HSE run on tetragonal Co4Ga3Ge (P4/mmm), (110) surface plane, d_slab = 6.0 Å finished: net spin moment = 0.75 μB per atom
GGA-PBEsol run on MgAgP (F-43m), (110) surface, 4.3 Å film finished: computed minimum direct band gap = 0.272 eV
PET-OMAD-S (machine-learned potential) run on Ta3Mo (Pmma), (100) surface, 9.2 Å film finished: surface formation energy = 2.71 J/m²
DD-PBE0 run on monoclinic Ca2YAgSe4 (P2/m), bromine at the selenium position (next to 2 Ag, 3 Ca and 1 Y), 1 out of 16 finished: computed electronic gap between occupied and empty levels = 0.000 eV
MS-B86bl run on trigonal InAlPSb (P3m1), neutral antimony on the phosphorus site, supercell size: 36 atoms finished: density of electronic states g(E) within roughly 0.4 eV on either side of the Fermi level = 0.073 states/eV per atom
LDA run on monoclinic FeZrBr6 (C2/m), indium at the iron position, 1 out of 4 (remark: doubtful: the moment doesn't fit the electron count, so bands are partly filled on this k-mesh) finished: computed largest Eg near the Fermi energy = 0.469 eV, computed electronic gap between occupied and empty levels = 0.000 eV
PET-OMat-S (machine-learned potential) run on hexagonal Ba3MnN3 (P6_3/m), (0001) surface plane, d_slab = 13.6 Å finished: surface formation energy = 0.31 J/m²
r²SCAN run on tetragonal MgHf2Ga9 (P4/mmm), tantalum at the hafnium position, 1 out of 8 finished: substitution energy E_sub = 1.36 eV